Computed values

| Crystal | System | Functional | Remark | Result |
|---|---|---|---|---|
| Mo at the Σ9 (221)[1-10] symmetric tilt grain boundary in fcc Rh | substituting on the most compressed Rh site, one solute atom per 0.87 nm² | DFT-r2SCAN | this method missed its lab check | segregation energy from a substitutional site in bulk Rh (negative if bound) 0.05 eV |
| clean Ti(0001) single-crystal surface | ordered monolayer of the amine C6H7N (R-NH2 → RNH2*, R = phenyl) | optB88-vdW on rev-vdW-DF2 geometries | not checked against measurements; r2SCAN+rVV10's magnetism here may be an artefact; a small difference, which magnifies errors; at one density or more, not every molecule is bonded to the surface; at one density or more, a ring has leant over, and binds through its carbons; at one density or more, without spin, though the layer may be magnetic | reaction energy per added molecule (on going from 3.37 to 3.85 per nm², negative if favourable) 1.9 eV; reaction energy per added molecule (on going from 3.85 to 4.49 per nm², negative if favourable) -0.9 eV |
| fluorinated monoclinic HfO2(-111), with 18.3 F per nm² | surface Hf atom (bonded to 3 O, 4 F and H; 2.2 Å below the adsorbate-free surface's top heavy atom) beside intact adsorbed trisilylamine, coverage 0.76 per nm² | r2SCAN ΔSCF on r2SCAN+rVV10 geometries | its lab check passed, but had no case like this; the surface is metastable, as it has a lower form; its calibration, in a metal, may not carry over; a bond of the surface opens; less sure, as electrons probably drifted into a level that the hole pulls down; less sure for a transition metal in a compound | core-level Hf 4f7/2 binding energy (from the vacuum level of the adsorbate-free surface, calibrated to one measured line) 24.55 eV |
| Al(CH3)Cl on the Al/Cu-terminated (101) facet of the θ phase of CuAl2 | - | rev-vdW-DF2 | - | net Bader charge on the adsorbate 0.12 e; work function change on adsorption (one adsorbate per 1.41 nm²) -0.09 eV; highest harmonic wavenumber of the adsorbate 3018 cm-1 |